Simulation summary

Crystal	Symmetry	Theory	Remark	Mixing energy relative to Rb₂CoF₆ and K₂CoF₆ in the Fm3̄m structure [meV/atom]
KRbCoF₆	F4̄3m	WC	doubtful: it includes the strain energy of another functional's geometry	49.27